DFT results

RPBE on rescaled r2SCAN geometries run on NiAl in Pm-3m, free-standing 3.04 nm thick (110) film, 15 atomic layers, with 8.6 N atoms/nm² adsorbed in an ordered layer on the top face (remark: not checked against measurements) finished: E_ads per N atom (vs. ½ N2, negative = exothermic, ZPE excluded) = 0.65 eV
rev-vdW-DF2 run on substitutional V on the Mo site next to a vacancy of Se in a freestanding 2H-MoSe2 monolayer (remark: such values missed their lab check) finished: trap level Et − Ev (+/0) = -0.23 eV, trap depth Ec − Et (+/0) = 1.72 eV, ε(+1/0) − E_vac = -5.76 eV, trap level Et − Ev (0/-) = 0.49 eV, trap depth Ec − Et (0/-) = 1.00 eV, ε(0/-1) − E_vac = -5.04 eV
ωB97X-D3(BJ) run on gaseous ZnCl2(OMe2)⁻, doublet, in loosely held pieces, anion of: dichloro(dimethyl ether)zinc finished: distance between the closest pair of zinc and chlorine atoms = 2.281 angstrom, distance between Zn and O = 5.226 angstrom
LDA run on anatase TiO2:Lu,Ta (1 Lu and 1 Ta at Ti sites, 8-formula-unit cell), energetically most favorable arrangement found, stress-free (P-4), referred to the ideal anatase cell with a ≤ b (remark: the same calculation in r2SCAN+rVV10 missed its lab check; functionals disagree on whether it's polar) finished: ω_soft (E ∥ a) = 33 cm^-1, b-axis soft-mode frequency = 33 cm^-1, soft-mode frequency (E ∥ c) = 327 cm^-1, soft-mode fraction of the ionic dielectric constant along a = 0.65, Δε_soft/ε_ion along b = 0.65, soft-mode fraction of the ionic dielectric constant along c = 0.36